With r2SCAN's bands fitted to HSE06's (with spin-orbit coupling), we obtain for MgAs₂ (magnesium arsenide) in I4₁22 an electronic band gap used (HSE06 hybrid functional, spin-orbit effects included) of 1.46 eV.

With r2SCAN+rVV10, we obtain for chalcopyrite cadmium silicon arsenide a r2SCAN Boltzmann-transport lattice thermal conductivity κl along the best-conducting direction at room temperature of 7.74 W/m-K.

With HSE06, we obtain for LiBeAs (lithium beryllium arsenide) in P4/nmm (temperature: 300) a lattice thermal conductivity along the most conductive direction at room temperature from the Boltzmann transport equation with HSE06 of 10.65 W/m-K, an average lattice thermal conductivity without isotope scattering at room temperature from the Boltzmann transport equation using HSE06 of 8.83 W/m-K, a relative contribution of four-phonon processes to the scattering of heat-carrying modes at room temperature, from the Boltzmann transport equation with HSE06 of 9.2 %, a κ-weighted median phonon MFP (HSE06, BTE, 300 K) of 18.9 nm, a κL along a at room temperature (HSE06, BTE) of 10.65 W/m-K and a κph,b (300 K, HSE06 BTE) of 10.65 W/m-K.

Calculations on the (1 0 0) surface of Hf₄PdCu intermetallic in Cmmm with PBEsol yield a surface energy γ of 2.1 J/m2.

Calculations on InSb(P₂O₇)₂ in Pna2₁ with r2SCAN yield a net spin moment of 0.0 μB/atom.

Calculations on ScFe₄Si₂ (scandium iron silicide) in Pnnm (nonmagnetic calculation) with r2SCAN yield a volume per atom of 12 A^3/atom.

With isotropic Eliashberg theory in PBEsol, we obtain for Zr6ZnBi2 in P-62m an isotropic Eliashberg Tc of 0.0 K.

With r2SCAN, we obtain for Cu₂HgIn₂S₅ (copper mercury indium sulfide) in Cm a bulk modulus B0 of 69 GPa.

Calculations on the (21-31) surface of Y₆MoO₁₂ (yttrium molybdenum oxide) in R-3 with r2SCAN yield a surface energy γ of 0.9 J/m2.

Calculations on barium ditelluride in I4/mcm with HSE06 yield a computed minimum direct energy gap of 1.95 eV, a ρ of 5.56 g/cm^3 and an E_compound − E_competing phases of -19 meV/atom.

With r2SCAN+rVV10, we obtain for In2TeSe in P-6m2 a κph,a (300 K, r2SCAN BTE) of 7.70 W/m-K, a b-axis lattice thermal conductivity at room temperature from the Boltzmann transport equation with r2SCAN of 7.70 W/m-K, a lattice thermal conductivity along the c axis at room temperature (BTE, r2SCAN) of 0.68 W/m-K, a Λ50 at room temperature (phonon BTE, r2SCAN) of 67.1 nm, an isotropic average of the lattice thermal conductivity tensor at room temperature without isotopic disorder (phonon Boltzmann equation, r2SCAN meta-GGA) of 5.45 W/m-K and a τ_4ph⁻¹/τ_tot⁻¹ for heat-carrying modes (r2SCAN-BTE, T = 300 K) of 15.8 %.

Calculations on TmPt₇Sn₂ intermetallic in I4/mmm with r2SCAN (remark: 4f moments left out) yield a net spin moment of 0.0 μB/atom.

With r2SCAN, on the structure from HSEsol, of the electrons alone, at long wavelengths, we obtain for AsTeSe2 in P1 a r2SCAN refractive index of 2.623 and a birefringence Δn (r2SCAN) of 0.607.

Calculations on CsCl-type CoGa with PBEsol yield a ρ of 9.33 g/cm^3, an E_compound − E_competing phases of -13 meV/atom and a D(EF) of 0.61 per eV per atom.

Calculations on BaBi₂O₄ (barium bismuth oxide) in C2/m with HSE06 yield a formation energy per atom of -1.7 eV atom⁻¹.

Calculations on Sc₂HfSe₄ (scandium hafnium selenide) in Cmmm with r2SCAN yield a net spin moment of 0.0 μB/atom.